Within r2SCAN, MnFePt6 in #123 is found to have a site moments (Mn) of 4.10 μB and a site moments (Fe) of 3.57 μB.